Computed values

- non-crystalline As$_{2}$Se$_{3}$, one N2 molecule, at one cell's bottleneck, centred 2.44 Å from the nearest atom of the undisturbed glass, closest contact N to Se 2.86 Å: r2SCAN+rVV10 (remark: a learned potential made the glass; the top is approximate, as no saddle converged) jump length across the barrier 2.2 angstrom, max. net displacement of a matrix atom in the diffusion jump 0.7 angstrom, diffusion barrier of that individual hop from its less stable site, with coarser settings 0.03 eV, barrier height of that single hop above the lower of its two minima, at coarser numerical settings 0.15 eV
- β-Si$_{3}$N$_{4}$ (P6$_{3}$/m), vacancy–C complex (V$_{N}$–C$_{Si}$), on the N site with 3 Si neighbours at a mean 1.74 Å, net spin 1 μB at charge -2 and 0 μB at charge -3, in a metastable form at charge -2: r²SCAN (remark: it has rearranged away from the named sites; the same atoms are lower as another defect; such values missed their lab check) Franck–Condon energy E$_{FC}$ in final charge state -2, from the ground-state geometry of initial charge state -3 1.26 eV, electron–phonon coupling strength (Huang–Rhys factor) in charge state -2, from the geometry of charge state -3 20, effective vibrational energy ħΩ of the charge -2 state along the -2/-3 configuration coordinate 58 meV, Franck–Condon energy E$_{FC}$ in final charge state -3, from the ground-state geometry of initial charge state -2 0.94 eV, electron–phonon coupling strength (Huang–Rhys factor) in charge state -3, from the geometry of charge state -2 15, effective vibrational energy ħΩ of the charge -3 state along the -2/-3 configuration coordinate 54 meV
- a C vacancy near the interface of SiO2 on the polar faces of 4H-SiC (model 3), 3.2 Å into the 4H-SiC from interface 2, the C face, (000-1), of 4H-SiC against SiO2, at a site bonded to 4 Si: HISS (remark: one site in one model; a metastable level in HSE06; includes a wider rearrangement of the stack; the carrier is trapped on other atoms nearby; involves a charge that breaks a bond of the interface's own; the same calculation in HSE06 missed its lab check) E$_{t}$ − E$_{v}$ (0/-1), 4H-SiC 3.43 eV
- boron diffusion along the Σ=5 (001) twist boundary of face-centred cubic Ir: r²SCAN (remark: this method missed its lab check; may depend on the cell's width) total activation energy for diffusion along [310] 1.71 eV, change in diffusion activation energy from bulk to boundary (direction of lowest activation energy) -0.69 eV, activation enthalpy of s·δ·D$_{gb}$ relative to volume diffusion, lowest-energy direction -2.06 eV
- In-Ga-Zn oxide (amorphous, 1:3:2 metal atomic ratio), Ga atom (bonded to 5 O; to 6 O without the defect; 3.91 Å from the defect) at interstitial H (charge +1; as a hydroxyl; nearest metals Ga at 2.5 Å, Ga at 2.5 Å, Ga at 3.3 Å, Zn at 3.4 Å and Ga at 3.5 Å): r²SCAN (remark: such values missed their lab check; a learned potential made the glass) ⁷¹Ga quadrupole coupling constant (C_Q) 12.7 MHz, asymmetry η$_{Q}$ of the quadrupole coupling tensor 0.67
- BAs:Te (F-43m, [Te] = 2.3×10²¹ cm⁻³, 6.25% of the As sublattice), periodic array of neutral dopants, at the undoped r2SCAN lattice, no spin-orbit coupling: r²SCAN (remark: the same calculation in HSE06 missed its lab check) calculated dopant-induced band-gap change ΔE$_{g}$ between host-derived band edges -0.066 eV
- Pt(CH$_{3}$)$_{2}$(CO)$_{2}$ on PtSi(011) (axes b < a < c), Si termination, precovered with 5.7 Cl per nm², 1.58 nm² cell: optB88-vdW//rev-vdW-DF2 (remark: the same calculation in rev-vdW-DF2 missed its lab check on clean surfaces; the surface itself rearranges) ΔE$_{ads}$ (negative for stable adsorption) -0.54 eV
- α-cristobalite SiO$_{2}$(101) at a single-silanol coverage of 4.9 groups/nm², etch step (*O)SiF3 + HF(g) + NH3(g) → *OH + NH3(g) + SiF4(g) (HF breaking the last Si-O back bond, with NH3 as the proton's relay), 1.63 nm² cell: RPBE//r2SCAN+rVV10 (remark: r2SCAN+rVV10 missed its lab check on barriers; a barrierless path may exist; a higher saddle may lie on the way; a lower path may exist; a proton is already shared or passed in the adsorbed state; the saddle covers only a later part of the step) E(TS) − E(adsorbed reactants) 0.55 eV, overall activation barrier including desorption (largest uphill energy difference from any state to a later one) 0.70 eV
- Al$_{2}$O$_{3}$ (amorphous, clean surface), etch step *OH + *OH → *O + H2O(g) (H2O forming from OH and a neighbouring OH; once the site has reacted with 2 HCl), at a site with one O that starts bonded to H at 0.97, Al at 1.85, Al at 1.88 and Al at 2.40 Å, whose 0.97 Å bond breaks, 1.11 nm² cell: r2SCAN+rVV10 (remark: not checked against measurements; one patch of a glass that a learned potential made; the initial surface may have a lower form) energy of reaction to form the isolated products 2.10 eV, ΔE (adsorbed products, before desorption) 1.24 eV
- reaction Cu(acac)2(g) + 15 H2O2(g) → Cu(s) + 2 CH2CO(g) + 6 CO2(g) + 20 H2O(g), acac: acetylacetonate: RPBE//rev-vdW-DF2 (remark: this method missed its lab check, putting depositions too far uphill) electronic reaction energy ΔE$_{r}$ -45.77 eV, Gibbs free energy of reaction at 200 °C and 1 bar partial pressure of each gas -54.38 eV, Gibbs free energy of reaction at 300 °C and 1 bar partial pressure of each gas -56.05 eV, Gibbs free energy of reaction at 400 °C and 1 bar partial pressure of each gas -57.68 eV
- surface reaction SiHCl$_{3}$_ads → SiCl$_{3}$_ads + H_ads on NiSi(010) terminated by both Ni and Si atoms (axis convention b < a < c): r2SCAN+rVV10//rev-vdW-DF2 (remark: the same calculation in rev-vdW-DF2 missed its lab check) forward barrier E$_{a}$,fwd, referenced to the adsorbed reactant 0.00 eV, transition-state level on the energy profile, with the gas-phase reactant as zero -1.24 eV
- GaSb (gallium antimonide), Ir on the Ga site: r2SCAN+rVV10 with HSE06 band edges (remark: an unsure finite-size correction; such peaks were too low in GaN) vertical emission energy for radiative hole capture by the -1 state 0.53 eV
- Ga-Zn-O in the amorphous phase (Ga:Zn at. ratio 2:1), Ga atom (with a share of the trapped electrons; neighbours O at 1.87, 1.89 and 1.91 Å; nearest metal Ga at 2.42 Å; 1.74 Å from the defect) at an O vacancy holding one H (charge -1; as H on metal; the missing O was bonded to 3 Ga; nearest metals Ga at 1.5 Å, Ga at 1.7 Å, Ga at 2.1 Å, Zn at 3.6 Å and Ga at 3.6 Å): HSE06 on r2SCAN geometries (remark: such values missed their lab check; a learned potential made the glass; metals trap two of the electrons) ⁷¹Ga quadrupole coupling constant (C_Q) -19.2 MHz, asymmetry η$_{Q}$ of the quadrupole coupling tensor 0.42
- CHCHCHCHCHCHO_ads on rhodium (100): RPBE//rev-vdW-DF2 (remark: the same calculation in rev-vdW-DF2 missed its lab check) E$_{f}$ [CH$_{4}$(g)/H$_{2}$O(g)/H$_{2}$(g) reference] 7.26 eV
- gas-phase abstraction Pt(CH3)2(cod) + O → Pt(cyclo[CH2CH2CHCHCH2CHCHCH])(CH3)2 + OH, cod: 1,5-cyclooctadiene: ωB97X-D3(BJ) entropy of reaction at 298 K and 1 bar 38.5 J/(mol K), zero-point vibrational energy contribution to the heat of reaction -15.1 kJ/mol
- rutile TiO$_{2}$, clean (110) surface, ordered monolayer of the phosphonic acid C2H7O3P (R-PO(OH)2 → RPO3H* + H*, R = ethyl, H* on a surface anion), 3.49 molecules per nm², 2 per cell: rev-vdW-DF2 (remark: sensitive to the slab's thickness; protons moved, so the layer isn't quite the equation's product) ⟨N$_{bonds}$⟩ (molecule–surface) 1.5 per molecule, mean bond length between adsorbate O and surface Ti 2.08 angstrom
- GeO$_{2}$ (bulk) (P42/mnm), etch reaction GeO2(s) + 4 Hhfac(g) → Ge(hfac)4(g) + 2 H2O(g): rev-vdW-DF2//r2SCAN+rVV10 (remark: only r2SCAN+rVV10 has a lab check's verdict) overall reaction energy, normalized per atom removed 1.31 eV
- (111) surface of CaF$_{2}$, reaction Ca(Me2amd)2* → Ca vacancy + Ca(Me2amd)2(g) (Me2amd = N,N'-dimethylacetamidinate) at a top Ca atom (originally bonded to 7 F), 1.52 nm² cell: ωB97M-V//r2SCAN+rVV10 (remark: not checked against measurements; a state may be metastable) ΔE$_{des}$ of the etch product 4.77 eV
- wurtzite CdSe (P63mc) with I on 2.78% of the Se sites (4.9×10²⁰ cm⁻³), periodic array of neutral dopants, at the undoped r2SCAN+rVV10 lattice, no spin-orbit coupling: r²SCAN (remark: not checked against measurements) VBM energy of the doped crystal relative to the pristine VBM, after alignment at the host cores -0.027 eV, spectral weight P$_{Km}$(k) of the valence band edge state 96 %, VBM weight on I 0.6 %, shift of the conduction band minimum on doping, referenced to the host atomic cores -0.020 eV, band-unfolding weight of the CBM state 99 %, I contribution to the conduction band minimum 0.7 %
- gas-phase insertion MoCp2Cl2 + SiCl2 → Mo(SiCl3)Cp2Cl: ωB97M-V//ωB97X-D3(BJ) (remark: spin-contaminated) κ$_{Eckart}$ (highest TS, 100 °C) 1.1, κ$_{Eckart}$ (highest TS, 200 °C) 1.1, κ$_{Eckart}$ (highest TS, 300 °C) 1, κ$_{Eckart}$ (highest TS, 400 °C) 1
- single Pt adatom on uncoated ZrN(100): rev-vdW-DF2 (remark: the same calculation in r2SCAN+rVV10 missed its lab check on metal adatoms; the program warned about an electronic state) energy of adsorption from the free atom (negative for stable adsorption) -5.077 eV
- ordered AlSb$_{0.5}$As$_{0.5}$ (P$\bar{4}$m2), Re on the Al site, an ordered alloy: HSE06 (remark: spin-orbit coupling matters here, and is left out; less sure for a partly filled d or f shell) transition level ε(1+/0) measured from the VBM 0.43 eV, transition level ε(1+/0) measured down from the CBM 0.91 eV
- Ge, substitutional Mn, neutral, 3 unpaired electrons, 1e20 defects/cm³, 300 K, relaxation-time approximation: r2SCAN + T-matrix and Boltzmann transport (remark: this method missed its lab check; leaves out scattering by the defect's spin or reorientation) frequency below which phonons contribute 50% of κ$_{L}$ 1.1 THz, phonon mean-free-path threshold below which 50% of heat conduction occurs 320 nm
- PF$_{3}$/Ni$_{2}$Al$_{3}$(10$\bar{1}$1) adlayer system with Al termination, 1.21 nm² cell: rev-vdW-DF2 (remark: at best metastable in rev-vdW-DF2) Φ at 2.5 adsorbates per nm² 5.04 eV, mean Bader charge per adsorbate at 2.5 per nm² -1.85 e, Φ at 3.3 adsorbates per nm² 5.42 eV, mean Bader charge per adsorbate at 3.3 per nm² -1.71 e
- In-Ga-Zn oxide (amorphous, 2:1:2 metal atomic ratio), O atom (bonded to 1 In, 1 Ga and 1 Zn at 1.81 to 2.11 Å), defect-free, quenched sample 6: LAK on r2SCAN geometries (remark: such values missed their lab check; a learned potential made the glass) C_Q(¹⁷O) 4.23 MHz
- 2H-WSe2 (P63/mmc), N on Se's site, net spin 1 μB at charge 0 and 0 μB at charge -1: DD-r2SCAN (remark: such barriers missed their lab check, and real ones can be far lower) Marcus-theory energy barrier to hole capture, initial charge -1 1.18 eV
- Al$_{2}$O$_{3}$ on (001)-oriented Si, O atom (bonded to 3 Al at 1.73 to 2.03 Å; 3.3 Å from the defect's centre; 2.5 Å into the amorphous Al2O3 from the interface) at a Si dangling bond (backed by two Si and one O) (charge -1; 0.6 Å into the Si from the interface) in a stack: r2SCAN ΔSCF on HSE06 geometries (remark: atoms' shifts narrowly missed their lab check; one small model of the interface) E$_{B}$(O 1s, with defect) − E$_{B}$(O 1s, same atom without defect) -0.35 eV
- amorphous In-Zn oxide (In:Zn = 1:2), O atom (neighbours In at 2.04 Å (which has 5 O), In at 2.10 Å (6 O), In at 2.20 Å (5 O), Zn at 2.40 Å (5 O)), defect-free, quenched sample 4, 1 eV broadening, energy scale calibrated to ZnO's measured peak: LAK with a full core hole on r2SCAN geometries (remark: such values missed their lab check; a learned potential made the glass) photon energy at which the O K-edge absorption cross section first reaches 0.25 Mb 531.05 eV, center of gravity of the O K-edge absorption from 528 to 548 eV 538.52 eV, O K-edge NEXAFS peak position (1st of 5) 533.4 eV, energy position of oxygen K-edge XANES peak 2 of 5 536.7 eV, position of the 3rd of 5 oxygen K-edge X-ray absorption peaks 540.0 eV, O K-edge XANES peak energy (peak 4 of 5) 541.4 eV
- In-Ga-Zn oxide (amorphous, 2:1:1 metal atomic ratio), Zn atom (neighbours O at 1.94, 1.97, 2.01 and 2.17 Å; H at 1.85 Å; nearest metal Zn at 2.91 Å; 1.85 Å from the defect) at an O vacancy with one H 2.6 Å away (charge -1; as H on metal; the missing O was bonded to 1 In, 1 Ga and 2 Zn; the metals nearest to the vacant site are Ga at 1.6 Å, In at 1.7 Å, Zn at 2.2 Å, Zn at 2.3 Å and Zn at 3.6 Å): LAK ΔSCF on r2SCAN geometries (remark: not checked against measurements; a learned potential made the glass; metals trap two of the electrons, and in HSE06 such forms are almost never as stable as charge +1; without the cell's charged background, about 0.2 eV higher per unit of positive charge) Zn 2p XPS binding energy shift vs. the mean over Zn atoms in the defect-free film -0.24 eV
- the reaction CH4* → CH3* + H* on Si-terminated tetragonal MoSi2(112) precovered with 6.5 CH3 per nm², 1.24 nm² cell: rev-vdW-DF2 (remark: this method missed its lab check on clean surfaces' barriers; the surface itself rearranges; the layer rearranges into a higher form than its reference, and a lower one may exist; an adsorbed state may be short-lived; the layer has a lower arrangement that the search missed; may include a further rebuilding of the surface) reverse E$_{a}$ relative to isolated adsorbed products 1.27 eV
- monoclinic Ga$_{2}$O$_{3}$, Zn–Si complex (Zn$_{Ga}$–Si$_{Ga}$), charge +1, spin 1/2, on the Ga site with 4 O at a mean 1.84 Å and the Ga site with 4 O at a mean 1.84 Å, about C1 symmetry, nucleus: Ga with 4 O at 1.82 to 1.87 Å, 3.26 Å from the atom with the most spin: PBEsol on HSE06 geometries net spin within the atom's Voronoi cell -0.001 electrons
- Si(111) with one chemisorbed chlorine atom on every atop site, one impact of a neutral 25 eV Ar atom, incident along the normal, aimed at a point 0.1 Å from the highest Si atom, on a line that passes 0.10 Å from Cl 2.1 Å above the top and 0.10 Å from Si at the top, slab at 0 K: r2SCAN molecular dynamics (remark: one trajectory, not a mean) kinetic energy of the remaining atoms at the end of the simulation (536 fs) 1.72 eV, rise in the system's potential energy when the run ends at 536 fs 8.50 eV, time-integrated power lost through damping to the surrounding solid at the end of the 536 fs trajectory 13.48 eV